Relaxed structures from a DFT study of As on N's site next to P on N's site in GaN (P63mc)

They can include metastable forms and reference structures, such as a clean host or a free molecule. Learned potentials proposed many of the starting structures, and made any amorphous part.

A periodic cell (AsGa150N148P, charge +2), relaxed in r2SCAN:
300
Lattice="15.919 0 0 -7.9595 13.7863 0 0 0 15.5531" pbc="T T T"
Ga -0.003 1.796 0.002
Ga 3.187 1.797 0.002
Ga 6.353 1.87 0
Ga 12.751 1.87 0
Ga 1.596 4.428 0.013
Ga -1.607 4.538 0.002
Ga 4.786 4.547 0.002
Ga 7.956 4.615 -0.002
Ga -3.162 7.342 0.011
Ga 6.345 7.343 0.009
Ga 9.55 7.35 -0.001
Ga -4.79 10.109 0
Ga 7.966 10.109 0
Ga -6.369 12.851 -0.001
Ga -3.212 12.901 0.003
Ga 6.392 12.893 0.002
Ga -0.046 12.997 0.009
Ga 3.238 13.008 0.006
Ga 0.028 7.012 0.14
Ga 3.153 7.06 0.121
Ga 4.896 10.246 0.09
Ga -1.745 10.272 0.111
Ga 1.64 10.703 0.422
N 9.551 1.854 1.95
N 9.551 7.353 1.949
N -4.772 10.102 1.947
N 7.954 10.103 1.946
N -6.368 12.852 1.95
N 0 1.815 1.953
N 3.183 1.816 1.953
N 6.359 1.844 1.951
N 12.742 1.843 1.951
N -1.589 4.581 1.955
N 1.592 4.552 1.967
N 4.771 4.582 1.955
N 7.955 4.601 1.951
N 11.147 4.601 1.95
N 0.008 7.294 2.044
N 3.173 7.302 2.033
N -3.173 7.35 1.96
N 6.356 7.35 1.958
N -1.598 10.122 2.002
N 4.776 10.118 1.991
N -3.181 12.862 1.953
N 0.002 12.888 1.968
N 3.181 12.888 1.965
N 6.363 12.861 1.953
N 1.597 10.198 2.198
Ga 1.591 0.903 2.598
Ga 4.776 0.918 2.601
Ga 14.326 0.916 2.601
Ga 7.954 0.958 2.603
Ga 11.147 0.957 2.603
Ga -0.007 3.646 2.606
Ga 3.191 3.646 2.606
Ga 6.37 3.678 2.599
Ga 9.551 3.693 2.595
Ga 12.731 3.677 2.6
Ga -1.616 6.399 2.64
Ga 4.796 6.402 2.633
Ga 7.961 6.434 2.594
Ga 11.139 6.434 2.594
Ga -3.203 9.175 2.621
Ga -0.016 9.163 2.633
Ga 3.203 9.161 2.643
Ga 6.382 9.177 2.616
Ga 9.55 9.186 2.593
Ga -4.777 11.943 2.596
Ga 7.959 11.943 2.596
Ga -1.591 11.98 2.635
Ga 4.773 11.975 2.628
Ga 1.595 6.365 2.676
Ga 1.59 12.077 2.759
N 1.591 0.91 4.546
N 4.779 0.916 4.548
N 7.958 0.935 4.548
N 11.143 0.934 4.548
N 14.323 0.916 4.547
N 6.37 3.678 4.546
N 9.551 3.684 4.544
N 12.731 3.677 4.547
N 7.961 6.436 4.542
N 11.14 6.435 4.542
N 9.551 9.19 4.54
N -4.776 11.944 4.542
N 7.958 11.944 4.542
N -0.005 3.662 4.551
N 3.188 3.663 4.551
N -1.604 6.421 4.573
N 1.593 6.409 4.597
N 4.786 6.422 4.567
N -3.187 9.188 4.557
N -0.006 9.181 4.57
N 3.19 9.18 4.576
N 6.369 9.188 4.553
N -1.59 11.955 4.566
N 4.772 11.954 4.562
N 1.591 11.989 4.65
Ga 0 1.826 5.19
Ga 3.183 1.826 5.191
Ga 6.363 1.846 5.192
Ga 12.739 1.845 5.192
Ga 9.551 1.853 5.193
Ga -1.594 4.579 5.197
Ga 1.592 4.561 5.201
Ga 4.777 4.581 5.196
Ga 7.96 4.599 5.188
Ga 11.142 4.599 5.188
Ga -3.195 7.347 5.195
Ga -0.008 7.336 5.2
Ga 3.193 7.334 5.201
Ga 6.376 7.348 5.194
Ga 9.55 7.353 5.187
Ga -4.783 10.111 5.189
Ga -1.6 10.112 5.195
Ga 1.591 10.111 5.195
Ga 4.785 10.113 5.196
Ga 7.965 10.11 5.188
Ga -6.368 12.862 5.187
Ga -3.195 12.87 5.193
Ga -0.023 12.903 5.222
Ga 3.207 12.902 5.222
Ga 6.377 12.869 5.192
N 0 1.829 7.138
N 3.182 1.83 7.138
N 6.364 1.843 7.14
N 9.551 1.846 7.141
N 12.738 1.842 7.14
N -1.592 4.584 7.14
N 1.591 4.571 7.14
N 4.775 4.586 7.14
N 7.958 4.598 7.138
N 11.143 4.598 7.138
N -3.192 7.35 7.136
N -0.006 7.342 7.141
N 3.19 7.341 7.14
N 6.373 7.351 7.137
N 9.551 7.354 7.137
N -4.782 10.111 7.135
N -1.601 10.116 7.14
N 1.592 10.116 7.145
N 4.786 10.116 7.139
N 7.964 10.11 7.135
N -6.368 12.862 7.136
N -3.193 12.869 7.137
N -0.016 12.89 7.149
N 3.2 12.889 7.149
N 6.375 12.869 7.137
Ga 1.593 6.411 7.744
Ga -0.011 9.184 7.748
Ga 3.197 9.183 7.745
Ga 1.592 11.982 7.734
Ga 1.591 0.912 7.776
Ga 4.774 0.92 7.778
Ga 7.956 0.939 7.787
Ga 11.145 0.939 7.786
Ga 14.328 0.919 7.777
Ga -0.003 3.663 7.779
Ga 3.187 3.664 7.779
Ga 6.369 3.678 7.78
Ga 9.551 3.685 7.779
Ga 12.732 3.677 7.78
Ga -1.606 6.42 7.761
Ga 4.788 6.421 7.766
Ga 7.963 6.433 7.78
Ga 11.138 6.433 7.78
Ga -3.198 9.186 7.762
Ga 6.379 9.186 7.766
Ga 9.55 9.189 7.778
Ga -4.78 11.947 7.778
Ga 7.962 11.946 7.777
Ga -1.601 11.961 7.766
Ga 4.784 11.959 7.77
N 1.591 0.911 9.728
N 4.776 0.92 9.728
N 7.958 0.937 9.735
N 11.144 0.938 9.734
N 14.326 0.919 9.728
N -0.004 3.665 9.728
N 3.188 3.665 9.729
N 6.37 3.68 9.73
N 9.551 3.687 9.73
N 12.732 3.679 9.73
N -1.611 6.417 9.706
N 1.595 6.4 9.684
N 4.79 6.42 9.712
N 7.96 6.437 9.732
N 11.141 6.437 9.732
N -3.202 9.183 9.711
N -0.015 9.182 9.705
N 3.202 9.18 9.697
N 6.382 9.184 9.715
N 9.55 9.19 9.732
N -4.776 11.945 9.731
N 7.959 11.945 9.73
N -1.594 11.969 9.712
N 1.592 12.006 9.67
N 4.777 11.965 9.716
Ga 1.6 10.161 10.187
Ga 0.001 7.302 10.279
Ga 3.182 7.312 10.292
Ga -1.628 10.131 10.286
Ga 4.805 10.126 10.298
Ga -0.003 12.887 10.349
Ga 3.187 12.888 10.349
Ga 0.001 1.829 10.364
Ga 3.182 1.829 10.364
Ga 6.362 1.846 10.365
Ga 12.74 1.845 10.364
Ga 9.551 1.854 10.367
Ga -1.593 4.585 10.363
Ga 1.592 4.571 10.357
Ga 4.776 4.587 10.364
Ga 7.958 4.6 10.367
Ga 11.143 4.6 10.367
Ga -3.184 7.349 10.36
Ga 6.367 7.349 10.361
Ga 9.55 7.352 10.368
Ga -4.782 10.109 10.364
Ga 7.963 10.109 10.365
Ga -6.368 12.863 10.365
Ga -3.19 12.874 10.362
Ga 6.373 12.872 10.362
N 1.6 10.204 12.105
N 0.011 7.304 12.227
N 3.169 7.314 12.244
N -1.621 10.138 12.244
N 0.002 1.822 12.316
N 3.181 1.823 12.316
N 6.36 1.847 12.317
N 12.743 1.847 12.316
N 9.551 1.857 12.321
N -1.586 4.59 12.318
N 1.592 4.567 12.31
N 4.768 4.592 12.319
N 7.955 4.606 12.321
N 11.146 4.606 12.321
N -3.169 7.355 12.323
N 6.352 7.355 12.324
N 9.551 7.353 12.324
N -4.771 10.104 12.325
N 4.798 10.134 12.256
N 7.954 10.104 12.325
N -6.368 12.855 12.32
N -3.185 12.867 12.318
N -0.004 12.887 12.314
N 3.188 12.89 12.312
N 6.368 12.866 12.318
Ga 0.02 9.205 12.533
Ga 3.162 9.208 12.602
Ga 7.956 0.947 12.948
Ga 11.147 0.949 12.945
Ga -1.578 6.426 12.942
Ga 1.59 6.395 12.938
Ga 4.76 6.428 12.945
Ga -3.171 9.193 12.935
Ga 6.354 9.192 12.937
Ga 9.55 9.188 12.948
Ga -1.59 11.961 12.933
Ga 1.593 11.98 12.915
Ga 4.773 11.961 12.934
Ga 1.592 0.907 12.955
Ga 4.776 0.92 12.95
Ga 14.326 0.92 12.951
Ga -0.002 3.655 12.951
Ga 3.186 3.655 12.951
Ga 6.366 3.684 12.952
Ga 9.551 3.697 12.957
Ga 12.735 3.683 12.951
Ga 7.953 6.441 12.958
Ga 11.148 6.441 12.958
Ga -4.775 11.945 12.952
Ga 7.958 11.945 12.952
As 0.356 9.132 14.831
P 2.822 9.137 14.846
N 1.592 0.893 14.911
N 4.784 0.921 14.906
N 14.318 0.917 14.907
N 7.947 0.997 14.903
N 11.157 1.004 14.901
N -0.023 3.615 14.909
N 3.21 3.613 14.908
N 6.377 3.687 14.905
N 9.55 3.716 14.91
N 12.723 3.685 14.904
N 1.597 6.217 14.915
N -1.599 6.378 14.913
N 4.776 6.388 14.914
N 7.946 6.456 14.914
N 11.156 6.457 14.914
N -3.139 9.198 14.91
N 6.32 9.197 14.909
N 9.549 9.189 14.907
N -4.77 11.939 14.911
N 7.953 11.938 14.911
N -1.595 12.007 14.907
N 4.774 11.998 14.907
N 1.599 12.2 14.893
Ga 9.55 1.889 15.55
Ga 11.145 4.614 15.551

A periodic cell (AsGa150N148P, charge +1, net moment 1 μB), relaxed in r2SCAN:
300
Lattice="15.919 0 0 -7.9595 13.7863 0 0 0 15.5531" pbc="T T T"
Ga -0.001 1.813 0.003
Ga 3.183 1.815 0.003
Ga 6.361 1.855 0
Ga 12.742 1.852 0.001
Ga -1.616 4.535 0.002
Ga 1.596 4.461 0.01
Ga 4.795 4.546 0.002
Ga -3.174 7.346 0.007
Ga 6.358 7.347 0.005
Ga -4.816 10.116 0.005
Ga 7.991 10.116 0.004
Ga -6.369 12.866 0.001
Ga -3.222 12.916 0.005
Ga 6.4 12.906 0.004
Ga -0.039 12.95 0.01
Ga 3.23 12.958 0.008
Ga 0.015 7.042 0.125
Ga 3.165 7.092 0.106
Ga 4.964 10.237 0.092
Ga -1.816 10.269 0.115
Ga 1.633 10.511 0.286
N 0.001 1.825 1.955
N 3.182 1.826 1.955
N 6.362 1.842 1.953
N 9.551 1.847 1.951
N 12.74 1.84 1.953
N -1.594 4.58 1.957
N 1.592 4.562 1.965
N 4.776 4.582 1.956
N 7.958 4.598 1.952
N 11.144 4.597 1.952
N 0.004 7.294 2.041
N 3.178 7.303 2.03
N -3.18 7.352 1.96
N 6.363 7.353 1.958
N 9.551 7.354 1.95
N -4.782 10.11 1.955
N -1.631 10.135 2.023
N 4.808 10.13 2.011
N 7.964 10.11 1.954
N -6.368 12.863 1.953
N -3.19 12.873 1.958
N -0.005 12.883 1.968
N 3.188 12.883 1.966
N 6.372 12.872 1.957
N 1.597 10.177 2.136
Ga 1.591 0.912 2.599
Ga 4.774 0.924 2.602
Ga 7.956 0.945 2.6
Ga 11.146 0.944 2.6
Ga 14.328 0.922 2.601
Ga -0.006 3.656 2.604
Ga 3.19 3.657 2.604
Ga 6.372 3.675 2.599
Ga 9.551 3.685 2.594
Ga 12.729 3.673 2.6
Ga -1.617 6.404 2.632
Ga 4.797 6.408 2.625
Ga 7.962 6.432 2.592
Ga 11.138 6.431 2.592
Ga -3.213 9.179 2.628
Ga -0.022 9.175 2.608
Ga 3.209 9.174 2.616
Ga 6.392 9.181 2.622
Ga 9.55 9.187 2.599
Ga -4.78 11.949 2.599
Ga 7.962 11.948 2.598
Ga -1.599 11.982 2.635
Ga 4.782 11.976 2.627
Ga 1.595 6.38 2.667
Ga 1.591 12.035 2.698
N 1.591 0.915 4.549
N 4.777 0.921 4.55
N 7.959 0.933 4.547
N 11.143 0.932 4.548
N 14.325 0.92 4.55
N 6.371 3.677 4.548
N 9.551 3.681 4.545
N 12.731 3.676 4.548
N 7.963 6.432 4.543
N 11.138 6.432 4.543
N 9.551 9.189 4.546
N -4.778 11.947 4.547
N 7.96 11.947 4.547
N -0.004 3.667 4.55
N 3.187 3.668 4.551
N -1.606 6.421 4.569
N 1.593 6.414 4.593
N 4.788 6.423 4.564
N -3.195 9.186 4.565
N -0.009 9.184 4.556
N 3.193 9.184 4.561
N 6.376 9.186 4.561
N -1.594 11.96 4.57
N 1.591 11.98 4.613
N 4.776 11.958 4.565
Ga 0 1.831 5.191
Ga 3.183 1.832 5.191
Ga 6.365 1.844 5.192
Ga 9.551 1.848 5.191
Ga 12.736 1.842 5.192
Ga -1.596 4.581 5.194
Ga 1.592 4.569 5.199
Ga 4.778 4.584 5.194
Ga 7.961 4.597 5.188
Ga 11.141 4.596 5.188
Ga -3.197 7.345 5.194
Ga -0.01 7.342 5.189
Ga 3.194 7.341 5.191
Ga 6.378 7.346 5.193
Ga 9.55 7.351 5.188
Ga -4.785 10.113 5.192
Ga -1.6 10.113 5.186
Ga 1.591 10.111 5.178
Ga 4.785 10.113 5.187
Ga 7.966 10.112 5.191
Ga -6.369 12.866 5.189
Ga -3.195 12.873 5.193
Ga -0.014 12.894 5.208
Ga 3.198 12.893 5.207
Ga 6.376 12.872 5.192
N 0 1.833 7.139
N 3.182 1.833 7.14
N 6.365 1.841 7.141
N 9.551 1.843 7.141
N 12.736 1.84 7.141
N -1.593 4.584 7.139
N 1.591 4.574 7.138
N 4.776 4.586 7.139
N 7.959 4.596 7.139
N 11.142 4.596 7.139
N -3.193 7.348 7.136
N -0.007 7.344 7.133
N 3.191 7.343 7.133
N 6.375 7.349 7.136
N 9.551 7.352 7.139
N -4.784 10.113 7.137
N -1.602 10.115 7.134
N 1.592 10.114 7.132
N 4.786 10.116 7.133
N 7.965 10.113 7.137
N -6.368 12.866 7.138
N -3.194 12.872 7.138
N -0.011 12.886 7.141
N 3.195 12.885 7.141
N 6.376 12.871 7.138
Ga 1.593 6.416 7.739
Ga -0.01 9.186 7.743
Ga 3.195 9.186 7.741
Ga 1.592 11.974 7.736
Ga 1.591 0.916 7.778
Ga 4.774 0.921 7.779
Ga 7.958 0.932 7.785
Ga 11.144 0.931 7.784
Ga 14.327 0.92 7.779
Ga -0.003 3.667 7.78
Ga 3.186 3.668 7.78
Ga 6.37 3.676 7.78
Ga 9.551 3.68 7.78
Ga 12.732 3.676 7.78
Ga -1.605 6.422 7.76
Ga 4.787 6.424 7.764
Ga 7.963 6.432 7.781
Ga 11.138 6.431 7.782
Ga -3.198 9.186 7.759
Ga 6.379 9.186 7.762
Ga 9.55 9.189 7.779
Ga -4.78 11.949 7.779
Ga 7.962 11.948 7.778
Ga -1.599 11.961 7.76
Ga 4.782 11.959 7.764
N 1.591 0.915 9.729
N 4.775 0.922 9.729
N 7.959 0.93 9.734
N 11.143 0.93 9.733
N 14.327 0.92 9.729
N -0.004 3.669 9.729
N 3.187 3.669 9.729
N 6.37 3.677 9.731
N 9.551 3.681 9.731
N 12.731 3.676 9.73
N -1.612 6.417 9.704
N 1.595 6.405 9.679
N 4.791 6.42 9.71
N 7.96 6.434 9.733
N 11.141 6.433 9.733
N -3.206 9.181 9.704
N -0.016 9.183 9.698
N 3.202 9.181 9.692
N 6.385 9.182 9.709
N 9.55 9.188 9.73
N -4.777 11.947 9.729
N 7.959 11.947 9.729
N -1.596 11.97 9.705
N 1.592 11.995 9.675
N 4.778 11.966 9.709
Ga 1.599 10.15 10.209
Ga 0 7.307 10.281
Ga 3.183 7.317 10.294
Ga -1.63 10.13 10.284
Ga 4.807 10.126 10.297
Ga 0 1.833 10.366
Ga 3.182 1.833 10.366
Ga 6.365 1.842 10.368
Ga 9.551 1.846 10.37
Ga 12.737 1.841 10.367
Ga -1.595 4.587 10.364
Ga 1.592 4.579 10.359
Ga 4.778 4.589 10.365
Ga 7.959 4.597 10.369
Ga 11.142 4.597 10.37
Ga -3.185 7.35 10.362
Ga 6.367 7.351 10.363
Ga 9.551 7.351 10.37
Ga -4.782 10.11 10.363
Ga 7.963 10.11 10.364
Ga -6.368 12.866 10.367
Ga -3.189 12.873 10.363
Ga -0.003 12.877 10.355
Ga 3.186 12.878 10.355
Ga 6.371 12.872 10.364
N 1.599 10.181 12.128
N 0.007 7.299 12.222
N 3.174 7.311 12.239
N -1.637 10.14 12.226
N 4.813 10.135 12.24
N 0.001 1.829 12.317
N 3.181 1.83 12.316
N 6.364 1.841 12.319
N 9.551 1.845 12.323
N 12.738 1.84 12.318
N -1.591 4.588 12.317
N 1.592 4.575 12.311
N 4.773 4.591 12.318
N 7.958 4.6 12.322
N 11.144 4.6 12.322
N -3.173 7.355 12.323
N 6.357 7.355 12.324
N 9.551 7.352 12.324
N -4.778 10.11 12.318
N 7.961 10.11 12.318
N -6.368 12.863 12.32
N -3.189 12.871 12.317
N -0.005 12.873 12.317
N 3.188 12.875 12.316
N 6.371 12.87 12.317
Ga 0.008 9.2 12.569
Ga 3.173 9.203 12.638
Ga -1.581 6.426 12.948
Ga 1.59 6.412 12.94
Ga -3.181 9.197 12.941
Ga 6.364 9.196 12.943
Ga 9.55 9.189 12.949
Ga -1.598 11.953 12.943
Ga 1.593 11.96 12.935
Ga 4.78 11.952 12.945
Ga 1.591 0.914 12.956
Ga 4.774 0.922 12.953
Ga 7.957 0.931 12.954
Ga 11.145 0.931 12.953
Ga 14.327 0.92 12.953
Ga -0.002 3.663 12.953
Ga 3.185 3.664 12.952
Ga 6.368 3.678 12.955
Ga 9.551 3.685 12.959
Ga 12.733 3.677 12.954
Ga 4.763 6.429 12.951
Ga 7.955 6.437 12.96
Ga 11.147 6.437 12.96
Ga -4.777 11.948 12.954
Ga 7.96 11.947 12.954
N 1.592 0.908 14.912
N 4.774 0.937 14.907
N 14.327 0.931 14.908
N 7.95 0.968 14.908
N 11.153 0.971 14.906
N -0.019 3.631 14.91
N 3.206 3.631 14.909
N 6.382 3.673 14.907
N 9.55 3.696 14.912
N 12.716 3.668 14.906
N 1.597 6.255 14.911
N -1.619 6.36 14.914
N 4.794 6.373 14.915
N 7.954 6.441 14.915
N 11.148 6.442 14.915
N -3.225 9.196 14.909
As 0.063 9.167 14.856
P 3.124 9.173 14.872
N 6.407 9.194 14.908
N 9.549 9.183 14.905
N -4.781 11.949 14.914
N 7.963 11.948 14.913
N -1.63 12.023 14.912
N 4.808 12.011 14.912
N 1.598 12.14 14.905
Ga 9.551 1.865 15.55
Ga 7.96 4.603 15.551
Ga 11.141 4.603 15.551
Ga 9.551 7.348 15.551

A periodic cell (AsGa150N148P), relaxed in r2SCAN:
300
Lattice="15.919 0 0 -7.9595 13.7863 0 0 0 15.5531" pbc="T T T"
Ga 0 1.823 0.003
Ga 3.183 1.825 0.003
Ga 6.365 1.844 0
Ga 12.738 1.843 0.001
Ga -1.621 4.538 0.002
Ga 1.596 4.48 0.009
Ga 4.799 4.548 0.001
Ga -3.181 7.355 0
Ga 6.365 7.354 -0.001
Ga -4.837 10.118 0.006
Ga 8.01 10.118 0.006
Ga -6.369 12.875 0.002
Ga -3.226 12.919 0.004
Ga -0.035 12.915 0.005
Ga 3.225 12.925 0.005
Ga 6.405 12.911 0.004
Ga 0.01 7.072 0.109
Ga 3.171 7.118 0.093
Ga -1.859 10.246 0.101
Ga 5.014 10.224 0.085
Ga 1.633 10.406 0.214
N 0.001 1.831 1.956
N 3.181 1.832 1.957
N 6.363 1.839 1.954
N 9.551 1.842 1.952
N 12.739 1.838 1.955
N -1.598 4.579 1.959
N 1.592 4.566 1.965
N 4.78 4.581 1.958
N 7.959 4.594 1.953
N 11.143 4.594 1.953
N 0.001 7.294 2.037
N 3.181 7.303 2.027
N -3.184 7.353 1.959
N 6.367 7.353 1.958
N 9.551 7.354 1.951
N -4.79 10.115 1.961
N -1.65 10.139 2.03
N 4.827 10.135 2.02
N 7.971 10.115 1.96
N -6.369 12.87 1.956
N -3.196 12.879 1.96
N -0.008 12.877 1.966
N 3.192 12.879 1.965
N 6.378 12.877 1.959
N 1.599 10.163 2.113
Ga 1.591 0.917 2.599
Ga 4.773 0.926 2.601
Ga 7.957 0.933 2.595
Ga 11.146 0.933 2.596
Ga 14.329 0.924 2.601
Ga -0.006 3.663 2.602
Ga 3.19 3.663 2.602
Ga 6.373 3.672 2.598
Ga 9.551 3.679 2.593
Ga 12.728 3.671 2.599
Ga -1.617 6.409 2.625
Ga 4.797 6.412 2.619
Ga 7.962 6.431 2.59
Ga 11.139 6.431 2.589
Ga -3.218 9.183 2.628
Ga -0.024 9.185 2.584
Ga 3.212 9.183 2.596
Ga 6.397 9.183 2.624
Ga 9.55 9.187 2.603
Ga -4.781 11.951 2.599
Ga -1.604 11.978 2.627
Ga 4.787 11.974 2.623
Ga 7.963 11.951 2.599
Ga 1.595 6.389 2.658
Ga 1.592 12.01 2.667
N 7.959 0.931 4.546
N 11.143 0.93 4.547
N 6.371 3.675 4.549
N 9.551 3.678 4.546
N 12.73 3.674 4.549
N 7.964 6.43 4.543
N 11.137 6.429 4.542
N -0.011 9.185 4.546
N -4.779 11.949 4.549
N 7.961 11.949 4.549
N 1.591 0.919 4.55
N 4.776 0.923 4.551
N 14.326 0.922 4.551
N -0.004 3.67 4.551
N 3.187 3.67 4.551
N -1.608 6.422 4.566
N 1.593 6.417 4.59
N 4.79 6.422 4.562
N -3.199 9.184 4.569
N 3.196 9.184 4.553
N 6.381 9.185 4.566
N 9.55 9.187 4.551
N -1.596 11.962 4.569
N 1.592 11.975 4.595
N 4.779 11.96 4.565
Ga 0 1.835 5.191
Ga 3.183 1.835 5.191
Ga 6.367 1.841 5.19
Ga 9.551 1.844 5.189
Ga 12.735 1.841 5.191
Ga -1.596 4.584 5.192
Ga 1.592 4.574 5.196
Ga 4.779 4.586 5.192
Ga 7.961 4.595 5.187
Ga 11.14 4.595 5.187
Ga -3.198 7.345 5.192
Ga -0.01 7.347 5.18
Ga 3.195 7.346 5.183
Ga 6.379 7.346 5.192
Ga 9.551 7.349 5.188
Ga -4.786 10.113 5.193
Ga -1.6 10.112 5.178
Ga 1.591 10.109 5.164
Ga 4.785 10.113 5.181
Ga 7.967 10.113 5.193
Ga -6.368 12.868 5.189
Ga -3.194 12.874 5.192
Ga -0.01 12.888 5.199
Ga 3.194 12.887 5.198
Ga 6.375 12.873 5.192
N 0 1.835 7.14
N 3.183 1.835 7.14
N 6.366 1.84 7.141
N 9.551 1.841 7.14
N 12.735 1.839 7.141
N -1.594 4.585 7.138
N 1.591 4.576 7.137
N 4.777 4.586 7.139
N 7.96 4.595 7.14
N 11.142 4.595 7.14
N -3.194 7.347 7.135
N -0.008 7.344 7.128
N 3.192 7.344 7.128
N 6.376 7.348 7.136
N 9.551 7.351 7.14
N -4.785 10.115 7.138
N -1.603 10.115 7.129
N 1.592 10.113 7.122
N 4.787 10.116 7.129
N 7.966 10.114 7.138
N -6.368 12.869 7.139
N -3.194 12.873 7.137
N -0.009 12.883 7.135
N 3.193 12.882 7.136
N 6.376 12.873 7.138
Ga 1.593 6.421 7.738
Ga -0.009 9.188 7.739
Ga 3.194 9.187 7.738
Ga 1.592 11.968 7.736
Ga 1.591 0.918 7.779
Ga 4.775 0.921 7.78
Ga 7.959 0.927 7.784
Ga 11.143 0.927 7.784
Ga 14.327 0.921 7.78
Ga -0.003 3.67 7.78
Ga 3.186 3.671 7.78
Ga 6.37 3.675 7.781
Ga 9.551 3.678 7.781
Ga 12.732 3.675 7.781
Ga -1.604 6.425 7.759
Ga 4.786 6.425 7.764
Ga 7.962 6.431 7.783
Ga 11.139 6.431 7.783
Ga -3.197 9.186 7.757
Ga 6.378 9.187 7.761
Ga 9.55 9.189 7.78
Ga 7.962 11.95 7.779
Ga -4.78 11.95 7.779
Ga -1.598 11.96 7.757
Ga 4.781 11.958 7.761
N 1.591 0.918 9.729
N 4.775 0.923 9.729
N 7.959 0.926 9.733
N 11.143 0.926 9.733
N 14.327 0.922 9.729
N -0.004 3.672 9.729
N 3.187 3.672 9.729
N 6.371 3.675 9.731
N 9.551 3.678 9.732
N 12.731 3.675 9.731
N -1.612 6.419 9.703
N 1.595 6.409 9.677
N 4.792 6.421 9.709
N 7.961 6.432 9.734
N 11.141 6.432 9.734
N -3.207 9.181 9.7
N -0.016 9.184 9.691
N 3.203 9.183 9.686
N 6.387 9.182 9.705
N 9.55 9.188 9.729
N -4.778 11.949 9.728
N 7.96 11.949 9.728
N -1.596 11.97 9.7
N 1.592 11.989 9.675
N 4.779 11.966 9.705
Ga 1.598 10.143 10.222
Ga -0.001 7.314 10.286
Ga 3.183 7.322 10.299
Ga -1.63 10.129 10.288
Ga 4.807 10.125 10.3
Ga 0 1.836 10.368
Ga 3.183 1.836 10.368
Ga 6.366 1.839 10.37
Ga 9.551 1.841 10.373
Ga 12.736 1.839 10.369
Ga -1.596 4.59 10.366
Ga 1.592 4.586 10.361
Ga 4.778 4.591 10.367
Ga 7.96 4.596 10.372
Ga 11.142 4.596 10.372
Ga -3.185 7.353 10.365
Ga 6.368 7.352 10.366
Ga 9.551 7.352 10.373
Ga -4.781 10.111 10.364
Ga 7.963 10.111 10.364
Ga -6.368 12.868 10.369
Ga -3.188 12.872 10.365
Ga -0.002 12.871 10.359
Ga 3.186 12.872 10.359
Ga 6.37 12.871 10.366
N 1.6 10.17 12.136
N 0.005 7.301 12.222
N 3.176 7.312 12.238
N -1.646 10.14 12.218
N 4.821 10.135 12.233
N 0.001 1.834 12.317
N 3.181 1.834 12.317
N 6.366 1.838 12.319
N 9.551 1.839 12.324
N 12.736 1.838 12.318
N -1.594 4.589 12.317
N 1.592 4.58 12.311
N 4.776 4.591 12.319
N 7.959 4.597 12.323
N 11.143 4.598 12.323
N -3.176 7.356 12.324
N 6.36 7.356 12.324
N 9.551 7.351 12.324
N -4.783 10.114 12.313
N 7.965 10.114 12.313
N -6.368 12.869 12.32
N -3.191 12.873 12.316
N -0.006 12.866 12.317
N 3.189 12.868 12.316
N 6.374 12.872 12.316
Ga 0.003 9.201 12.612
Ga 3.179 9.203 12.673
Ga 1.59 6.422 12.945
Ga 1.593 11.947 12.948
Ga 1.591 0.918 12.958
Ga 4.774 0.922 12.955
Ga 7.957 0.92 12.959
Ga 11.145 0.921 12.958
Ga 14.328 0.921 12.956
Ga -0.002 3.669 12.955
Ga 3.185 3.669 12.955
Ga 6.369 3.675 12.958
Ga 9.551 3.679 12.962
Ga 12.733 3.674 12.957
Ga -1.581 6.43 12.955
Ga 4.764 6.432 12.956
Ga 7.955 6.436 12.964
Ga 11.147 6.436 12.964
Ga -3.187 9.201 12.952
Ga 6.37 9.199 12.953
Ga 9.55 9.192 12.953
Ga -4.779 11.949 12.957
Ga -1.602 11.946 12.951
Ga 4.784 11.946 12.952
Ga 7.961 11.949 12.957
N 1.591 0.918 14.913
N 4.768 0.944 14.908
N 7.95 0.95 14.911
N 14.332 0.939 14.909
N 11.153 0.954 14.91
N -0.018 3.64 14.911
N 3.204 3.639 14.91
N 6.385 3.664 14.909
N 9.55 3.683 14.914
N 12.714 3.66 14.908
N 1.598 6.271 14.91
N -1.629 6.352 14.915
N 4.805 6.366 14.916
N 7.959 6.431 14.916
N 11.143 6.432 14.917
N -3.296 9.194 14.909
As -0.042 9.188 14.878
P 3.24 9.191 14.889
N 6.47 9.192 14.908
N 9.547 9.18 14.903
N -4.789 11.956 14.915
N -1.651 12.027 14.914
N 4.828 12.016 14.914
N 7.97 11.955 14.914
N 1.599 12.113 14.909
Ga 9.551 1.848 15.549
Ga 9.551 7.349 15.549
Ga 7.962 4.597 15.551
Ga 11.14 4.597 15.551
